DFT results

Crystal	Space group	System	Theory	Result
Ba8La	I4/mmm	-	r2SCAN+SOC	computed electronic band gap 0.00 eV
cubic Nb3Te	Pm-3n	boron on the tellurium site (B_Te), substituted fraction x = 1/8	HSE	density of states within about 0.4 eV of the Fermi energy 0.362 states/eV per atom
cubic CmAs	Fm-3m	(001) facet, 14.5 Å thick	GGA-PBEsol	computed electronic band gap 0.00 eV
Zr3Fe2Rh	-	(110) film, about 9 Å thick ({110} on the underlying cubic axes), with Ru for the outermost Fe	HSE	density of states within about 0.2 eV of the Fermi energy 0.442 states/eV per atom